{"formula": "marrite (AgPbAsS3)", "case": "(001) slab, 10.9 Å slab", "xc": "SCAN", "remark": "doubtful: it includes the strain energy of another functional's geometry", "specific surface energy [J/m^2]": 0.3}
{"formula": "K2LiScCl6", "sg": "I4/m", "case": "(100) surface, 6.9 Å film", "xc": "DFT (r2SCAN)", "specific surface energy [J/m^2]": 0.3}
{"formula": "NbCoGe (niobium cobalt germanide)", "sg": "#62", "case": "(001) slab, 3.5 Å slab", "xc": "SevenNet-l3i5 (machine-learned potential)", "specific surface energy [J/m^2]": 1.9}
{"formula": "Mo2RuTe4 (molybdenum ruthenium telluride)", "sg": "#2", "case": "(010) slab, 13.9 Å slab", "xc": "LAK", "remark": "doubtful: it includes the strain energy of another functional's geometry", "specific surface energy [J/m^2]": 0.2}